r2SCAN-L run on hexagonal Zr₃PtNiAgAl₃ (space group P6̄2c) (remark: doubtful: it includes the strain energy of another functional's geometry) finished: total energy with respect to the P6̄-ordered phase = 7.352 meV/atom